| formula | space group | system | theory | remark | defect formation energy [eV] |
|---|---|---|---|---|---|
| ordered GaP0.75As0.25 | P222_1, No. 17 | V_{Ga} (q = 0) (next to 2 As and 2 P), 32-atom cell, μ_i = μ_i(pure element) | r²SCAN+D3(BJ) | - | 4.16 |
| PtPdS4 | P2_1/c, No. 14 | V_{S} (q = 0) (next to 2 Pt and 1 S), 24-atom cell, μ_i = μ_i(pure element) | SCAN+rVV10 | doubtful: it includes the strain energy of another functional's geometry | 3.29 |
| YSc4AlN6 | C2/m, No. 12 | Al_{Sc} (q = 0) (site 2 of 2), 36-atom cell, μ_i = μ_i(pure element) | SevenNet-l3i5+D3(BJ) (machine-learned potential) | - | 1.92 |
| Rh5Sn7 | I4mm, No. 107 | Sn_{Rh} (q = 0) (10-fold site), in the tin-rich limit, using a cell of 36 atoms | DFT-r2SCAN | - | 1.20 |
| PdNi5PtGe4 | P3m1, No. 156 | Pt_{Ge} (q = 0) (7-fold site), 33-atom cell, μ_i = μ_i(pure element) | r²SCAN+rVV10 | - | 1.32 |
| Na2HgBr4 | Cmmm, No. 65 | V_{Br} (q = 0) (5-fold site), 28-atom cell, μ_i = μ_i(pure element) | r²SCAN+D4 | - | 2.94 |
| In2GaAl3Sb6 | P1, No. 1 | V_{Sb} (q = 0) (site 1 of 3), 36-atom cell, μ_i = μ_i(pure element) | PET-OMAD-S (machine-learned potential) | - | 2.49 |
| Ga6P2AsSb3 | P3m1, No. 156 | V_{Ga} (q = 0) (next to 3 As and 1 Sb), 36-atom cell, μ_i = μ_i(pure element) | TM | doubtful: it includes the strain energy of another functional's geometry | 2.44 |